Within HISS, I substituting for S in V2CS [R-3m] (1 in 7) is found to have an average DOS within approximately ±0.4 eV of the Fermi level of 0.308 states/eV per atom.
Neutral V_N (next to 1 Ca, 3 Y and 2 Zr) in monoclinic Zr₂Y₃CaN₆ [No. 12] (supercell size: 36 atoms) was studied in GGA-PBEsol, where its average DOS within approximately ±0.4 eV of the Fermi level equals 0.184 states/eV per atom.
A neutral S vacancy (site 4 of 4) in TaSn3S8 [P2/m] (24-atom cell) was studied in r2SCAN+rVV10, where its average DOS within approximately ±0.4 eV of the Fermi level equals 0.241 states/eV per atom.
Within HSE06, neutral Fe_Sr in cubic perovskite strontium ferrate(IV) (supercell size: 35 atoms) is found to have an average DOS within approximately ±0.4 eV of the Fermi level of 0.080 states/eV per atom, a spin polarisation in the vicinity of the Fermi level of 99.92 %, a M_tot per cell of 34 μB and a maximum atom-resolved spin moment of 4.015 μB.
tetragonal SnZn₂Ru₄Ge [No. 123] was studied in r2SCAN+SOC, where its average DOS within approximately ±0.4 eV of the Fermi level equals 0.866 states/eV per atom.
hexagonal Ni₃Pt₃Hf₂ [No. 194] was studied in SOGGA, where its average DOS within approximately ±0.4 eV of the Fermi level equals 0.205 states/eV per atom.
monoclinic Ni₂Ru₂CoRh [No. 8] was studied in SOGGA, where its average DOS within approximately ±0.4 eV of the Fermi level equals 1.472 states/eV per atom, its spin polarisation in the vicinity of the Fermi level equals -8.87 % and its maximum atom-resolved spin moment equals 1.491 μB.
Within LDA, a neutral Ti vacancy in TiFe4Au [F-43m] (24-atom cell) is found to have an average DOS within approximately ±0.4 eV of the Fermi level of 1.058 states/eV per atom, a spin polarisation in the vicinity of the Fermi level of -13.32 %, a M_tot per cell of 27.95 μB and a maximum atom-resolved spin moment of 1.840 μB.
Zr_Ag in hcp elemental silver (1 in every 36 substituted) was studied in r2SCAN+SOC, where its average DOS within approximately ±0.4 eV of the Fermi level equals 0.329 states/eV per atom.
Os_Fe in cubic Fe₄BaSb₁₂ [No. 204] (1 in every 8 substituted) was studied in HSE06, where its average DOS within approximately ±0.4 eV of the Fermi level equals 0.207 states/eV per atom, its spin polarisation in the vicinity of the Fermi level equals 51.54 %, its M_tot per cell equals 16 μB and its maximum atom-resolved spin moment equals 3.146 μB.
Within r2SCAN+rVV10, trigonal GaFe₂Sr₃O₉ [No. 164] is found to have an average DOS within approximately ±0.4 eV of the Fermi level of 0.138 states/eV per atom, a spin polarisation in the vicinity of the Fermi level of 62.40 % and a maximum atom-resolved spin moment of 2.958 μB.
Neutral In_Ag in hexagonal In₃AgZr₅ [No. 193] (supercell size: 36 atoms) was studied in TASK, where its average DOS within approximately ±0.4 eV of the Fermi level equals 0.755 states/eV per atom.
Ga_Si (10-fold site) in rhombohedral AuCo₂Si₄ [No. 166] (1 in every 16 substituted) was studied in MS2, where its average DOS within approximately ±0.4 eV of the Fermi level equals 0.378 states/eV per atom.
Within r2SCAN+SOC, neutral V_Y in rhombohedral AuRh₃Y₂ [No. 166] (supercell size: 24 atoms) is found to have an average DOS within approximately ±0.4 eV of the Fermi level of 0.720 states/eV per atom.
Within HSE06, W_Ti (7-fold site) in monoclinic NiPdTi₂Si₄ [No. 6] (1 in every 8 substituted) is found to have an average DOS within approximately ±0.4 eV of the Fermi level of 0.316 states/eV per atom.
Within vdW-DF3-opt1, RhAg5Au3 [Imm2] is found to have an average DOS within approximately ±0.4 eV of the Fermi level of 0.513 states/eV per atom.
Within BEEF-vdW, NiCuSn2 [P-3m1] is found to have an average DOS within approximately ±0.4 eV of the Fermi level of 0.407 states/eV per atom.
Within HSE06, tetragonal SnAg₃Ba [No. 107] is found to have an average DOS within approximately ±0.4 eV of the Fermi level of 0.336 states/eV per atom.
Within GGA-PBEsol, tetragonal NiMoTi₂ [No. 123] is found to have an average DOS within approximately ±0.4 eV of the Fermi level of 0.914 states/eV per atom.
Within rVV10, Bi substituting for Se (site 3 of 4) in Hf3TiSe4Te4 [P3m1] (1 in 12) is found to have an average DOS within approximately ±0.4 eV of the Fermi level of 0.420 states/eV per atom.
Cr_V in tetragonal Al₂VNb [No. 123] (25% Cr doping) was studied in r2SCAN+SOC, where its average DOS within approximately ±0.4 eV of the Fermi level equals 0.575 states/eV per atom, its M_tot per cell equals 5.561 μB, its maximum atom-resolved spin moment equals 3.321 μB and its max. abs. orbital moment on a single atom equals 0.026 μB.
Within LDA, orthorhombic AlZr₃N [No. 63] is found to have an average DOS within approximately ±0.4 eV of the Fermi level of 0.622 states/eV per atom.
Within r2SCAN+SOC, tetragonal Sn₄AgPd₁₅ [No. 123] is found to have an average DOS within approximately ±0.4 eV of the Fermi level of 0.596 states/eV per atom.
Y2Rh3Ge [R-3m] was studied in WC, where its average DOS within approximately ±0.4 eV of the Fermi level equals 0.534 states/eV per atom.
monoclinic RhIrMn₃Se₈ [No. 8] was studied in HISS (remark: not the ground state), where its average DOS within approximately ±0.4 eV of the Fermi level equals 0.141 states/eV per atom, its spin polarisation in the vicinity of the Fermi level equals 98.13 %, its maximum atom-resolved spin moment equals 4.678 μB and its energy relative to the composition-weighted average of Mn₃Rh₂Se₈ and Mn₃Ir₂Se₈ in their C2/m forms equals 0.291 meV per atom.
Within BLYP, orthorhombic Cu₄SiGe [No. 74] is found to have an average DOS within approximately ±0.4 eV of the Fermi level of 0.329 states/eV per atom.
Within HSE06, Ag_Au in tetragonal Al₂AuZr₂ [No. 127] (1 in every 8 substituted) is found to have an average DOS within approximately ±0.4 eV of the Fermi level of 0.301 states/eV per atom.
tetragonal AlFeGe [No. 129] was studied in GGA-PBEsol, where its average DOS within approximately ±0.4 eV of the Fermi level equals 0.662 states/eV per atom.
C_N in hexagonal SnY₂N [No. 194] (1 in every 8 substituted) was studied in r2SCAN+D3(BJ)-ATM, where its average DOS within approximately ±0.4 eV of the Fermi level equals 0.333 states/eV per atom.
Within GGA-PBEsol, Zn_Al in tetragonal AlNi₄La₂P₃ [No. 115] (1 in every 4 substituted) is found to have an average DOS within approximately ±0.4 eV of the Fermi level of 0.571 states/eV per atom.
Within GGA-PBEsol, Ir_Co in orthorhombic GaCoGe [No. 62] (1 in every 8 substituted) is found to have an average DOS within approximately ±0.4 eV of the Fermi level of 0.553 states/eV per atom.
orthorhombic Pd₅PtLa₂ [No. 55] was studied in r²SCAN, where its average DOS within approximately ±0.4 eV of the Fermi level equals 0.296 states/eV per atom.